Q: What does r2SCAN+rVV10 give for wurtzite GaN alloyed with Mg and Hf at 8.33% and 8.33% of the cation sites, respectively ((0001) film at 0% biaxial strain, one quasi-random Ga40Mg4Hf4N48 cell, single domain) (remark: this method missed its lab check)?
A: The piezoelectric modulus d33,f of a laterally clamped film along the surface normal is 3.86 pm/V.

Task: estimate the r2SCAN ΔSCF on r2SCAN+rVV10 geometries result for a surface Ni atom (bonded to 6 Al and 4 Ni, and to Ti of the adsorbate; 0.3 Å below the adsorbate-free surface's top heavy atom) beside intact adsorbed Ti(OMe)4 on pristine NiAl (110) facet (coverage 1.08 per nm²) (remark: its lab check passed, but had no case like this).
Answer: Ni 2p3/2 BE (vs. E_F, one-point calibration to experiment) 853.39 eV, Ni 2p3/2 BE shift from the substrate signal 0.52 eV, initial-state contribution to the Ni 2p3/2 core-level shift relative to the substrate peak 0.48 eV and ΔBE_final(Ni 2p3/2) vs. substrate peak 0.04 eV

Task: estimate the r2SCAN+rVV10 result for HCHO on amorphous HfO2 with 6.7 OH/nm² (coverage 0.84 per nm², intact) (remark: not checked against measurements; one small patch, and a learned potential made the glass; at best metastable, as a reacted form is lower in r2SCAN+rVV10; a bond of the surface opens).
Answer: adsorption energy, defined as E(adsorbate/surface) − E(surface) − E(free adsorbate) -0.98 eV

Q: What does r²SCAN give for a Zn atom (bonded to 4 O; 3.35 Å from the defect) at an O vacancy (charge 0; the missing O was bonded to 3 In and 1 Ga; nearest metals In at 2.2 Å, Ga at 2.2 Å, In at 2.4 Å, In at 2.8 Å and In at 3.0 Å) in InGaZnO4 in a low-density amorphous state at 5.53 g/cm³ (remark: such values missed their lab check; a learned potential made the glass)?
A: The ⁶⁷Zn NMR quadrupolar coupling parameter C_Q is 22.1 MHz and the electric-field-gradient (EFG) asymmetry η is 0.48.

Task: estimate the DD-r2SCAN result for hafnium substituting for aluminum (HfAl) in alpha-Al2O3 (in its lowest form at each charge) (remark: not checked against measurements).
Answer: relaxation volume in charge state -1 with the Fermi level at the valence band maximum 16.7 Å³, relaxation volume for q = -1, E_F at the CBM 8.6 Å³, change in formation energy per unit tensile biaxial strain in the (001) plane for charge state -1 with the Fermi level at the valence band maximum -652 meV/% and dE_f/dε (uniaxial stress ∥ [100], tensile ε > 0, q = -1, E_F = E_VBM) -230 meV/%

Q: What does r2SCAN on r2SCAN+rVV10 geometries give for 2H-MoSe2 (space group P63/mmc) with Nb replacing 4.17% of the Mo atoms (6.7×10²⁰ cm⁻³) (bulk layered crystal, periodic array of neutral dopants, at the undoped r2SCAN+rVV10 lattice, no spin-orbit coupling) (remark: not checked against measurements)?
A: The number of mobile holes per impurity atom is 1.

Task: estimate the ωB97M(2)//PBE0-D3(BJ) result for the gas-phase reaction Sb(NMe2)3 + H2O → Sb(NMe2)2(OH) + HNMe2 (remark: not checked against measurements).
Answer: 298 K reaction enthalpy -26.2 kJ mol⁻¹

Q: What does HSE06 on r2SCAN+rVV10 geometries give for monoclinic (P21/c) HfO2 with N on 3.12% of the anion sites and compensating vacancies on 1.56% of the O sites (clamped to the polar phase's (001) plane at +2% biaxial strain, in its own lowest orientation, Hf32O61N2 cell) (remark: not checked against measurements)?
A: The calculated energy band gap (counting any defect levels) is 4.98 eV.

Q: What does rev-vdW-DF2 give for CH4* → CH3* + H* on the Si-terminated (10-11) surface of hexagonal MoSi2?
A: The stretched C-H bond length in the TS geometry (bond breaking) is 1.56 Å, the absolute value of the transition-state imaginary frequency, frozen slab is 813 cm-1, the net Bader charge on the adsorbate in the activated complex is -0.43 e and the ΔZPE‡ (forward) is -0.12 eV.

Q: What does LAK on r2SCAN geometries give for an In atom (bonded to 7 O; 2.93 Å from the defect) at interstitial H (charge +1; as a hydroxyl; nearest metals Zn at 2.3 Å, In at 2.6 Å, In at 2.7 Å, In at 2.9 Å and In at 2.9 Å) in non-crystalline In–Ga–Zn oxide with [In]:[Ga]:[Zn] = 2:1:1 (remark: such values missed their lab check, which had only other elements; a learned potential made the glass; the sign means little, as η is near 1)?
A: The ¹¹⁵In quadrupolar coupling constant C_Q is 167 MHz.

Task: estimate the ωB97M-V//ωB97X-D3(BJ) result for the gas-phase dissociation GaF3(thf)⁺ (in loosely held pieces) → GaF3⁺ + THF (thf: tetrahydrofuran) (remark: not checked against measurements).
Answer: ΔE_diss(0 K) 4.93 eV

Task: estimate the r2SCAN+rVV10 result for the reaction In* + 3 F* + 2 CH4(g) → In vacancy + InF(CH3)2(g) + 2 HF(g) at a top In atom (originally bonded to 6 F) on InF3(01-12) (1.17 nm² cell) (remark: this method missed its lab check on which materials etch).
Answer: net reaction energy per atom removed 6.44 eV

Q: What does PBEsol ΔSCF on r2SCAN geometries give for beryllium substituting for gallium (BeGa) in GaN (charge -1, atom: Ga with 4 N at 1.93 to 1.98 Å, 3.1 Å from the defect) (remark: such values missed their lab check, which had only other elements)?
A: The Ga 2p core-level binding energy shift from the defect-free crystal is -0.45 eV.

Task: estimate the transition-state theory on ωB97M-V//r2SCAN+rVV10 result for the reaction N-Ta(NtBu)(NEt2)2* + NH3 → N-Ta(NtBu)(NH2)(NEt2)* + HNEt2 (co-reactant's ligand exchange; following N-H* + Ta(NtBu)(NEt2)3 → N-Ta(NtBu)(NEt2)2* + HNEt2; the grafted Ta is bonded to one NH of the surface) on β-Si3N4(0001) surface with 6.0 NH2/nm² and 6.0 NH/nm² (1.50 nm² cell) (remark: r2SCAN+rVV10 missed its lab check on barriers).
Answer: log10[k(300 °C)/s⁻¹], starting from the adsorbed state 4.7 and log10[k(400 °C)/s⁻¹], starting from the adsorbed state 6.0

Task: estimate the scalar-relativistic MP2 result for an isolated pair of neutral Ga and Ge atoms (lowest electronic state found, relative to the separate atoms) (remark: not checked against measurements).
Answer: V(r = 0.7 Å) 507.4 eV, V(r = 0.8 Å) 296.6 eV, V(r = 0.9 Å) 170.6 eV, V(r = 1 Å) 101.8 eV, V(r = 1.1 Å) 62.50 eV and V(r = 1.2 Å) 39.16 eV

Q: What does RPBE on rescaled PBEsol geometries give for the non-close-packed step running along [11-2] on the (111) surface of NiSi2 (fluorite structure, unreconstructed, terrace ending in a whole Si-Ni-Si layer, one layer high, from the vicinal (021) surface with terraces 3.8 Å wide, second lowest-energy edge termination in PBEsol at midway chemical potentials, whose least coordinated atom is Ni with 4 neighbours, with 1 fewer Si atom per period than the crystal and its terraces would have) (remark: the same calculation in r2SCAN+rVV10 missed its lab check)?
A: The step formation energy per period at chemical potentials midway between the elemental limits is 798 meV, the formation energy per unit length of step edge (chemical potentials centered between the pure-element bounds) is 119.0 meV/Å, the nickel-rich step-edge formation energy per repeat (μ_Ni at its pure-element value) is 564 meV and the silicon-rich step-edge formation energy per repeat (μ_Si at its pure-element value) is 1032 meV.

Task: estimate the r2SCAN+rVV10 result for BiPh3 adsorbed on α-cristobalite SiO2(101) with 4.9 single silanols per nm² (coverage 0.61 per nm², intact) (remark: this method missed its lab check).
Answer: adsorption energy, defined as E(adsorbate/surface) − E(surface) − E(free adsorbate) -1.10 eV

Q: What does DD-r2SCAN give for silicon substituting for hafnium (SiHf) in HfZrO4 in #7 (an ordered alloy, in its lowest form at each charge) (remark: not checked against measurements)?
A: The minimum principal component of the elastic dipole tensor for q = 0 (positive = expansive) is 4.4 eV, the second-largest principal component of the elastic dipole tensor for charge state 0 (positive if the defect expands the lattice) is 10.6 eV and the maximum eigenvalue of the elastic dipole tensor P_ij for q = 0 (positive = expansive) is 12.5 eV.

Q: What does RPBE//rev-vdW-DF2 give for CHCHCHCCH* on Si-terminated NbSi2(10-12) (remark: the same calculation in rev-vdW-DF2 missed its lab check)?
A: The formation energy with CH4(g) and H2(g) as reference states is 6.54 eV.

Task: estimate the rev-vdW-DF2 result for a 4-atom Bi cluster on graphene (unreacted with the surface) (remark: the same calculation in r2SCAN+rVV10 missed its lab check).
Answer: energy of the heaped or upright form less the flat-lying form -1.66 eV

Q: What does optB88-vdW//rev-vdW-DF2 give for the reaction CH3N(CH3)CH2CHN(CH3)CH3* + O* → CH3N(CH3)CHCHN(CH3)CH3* + OH* on Co(0001) (remark: not checked against measurements)?
A: The Δ_rE for separately adsorbed species is 0.11 eV.

Q: What does ωB97M-V//ωB97X-D3(BJ) give for the Cl-loss channel forming SiClBrI⁻ in DEA to gaseous SiCl2BrI (remark: not checked against measurements)?
A: The E_th (thermochemical, 0 K) is 1.33 eV.

Task: estimate the RPBE on rescaled r2SCAN geometries result for a substrate-free layer, 1.1 nm thick, parallel to the (111) plane of Rh in #225 (5 atomic layers, with 8 Cl atoms/nm² adsorbed in an ordered layer on the top face, 300 K, current along [10-1]) (remark: not checked against measurements; the adsorbed atoms are so close that they probably repel and overlap).
Answer: ballistic electrical conductance per unit transverse length 21.4 G₀/nm, ballistic conductance normalised to cross-sectional area 1.49 ×10¹⁵ S/m², conductance per unit cross section relative to bulk in the ballistic limit 0.660 and relative conductivity σ/σ_bulk (constant-τ approximation, same τ for both) 0.439

Task: estimate the scalar-relativistic Hartree-Fock result for a free pair of neutral silicon and strontium atoms (lowest electronic state found, relative to the separate atoms) (remark: not checked against measurements).
Answer: V(r = 0.5 Å) 1099.3 eV, V(r = 0.6 Å) 619.2 eV, V(r = 0.7 Å) 377.6 eV, V(r = 0.8 Å) 247.6 eV, V(r = 0.9 Å) 170.2 eV and V(r = 1 Å) 118.9 eV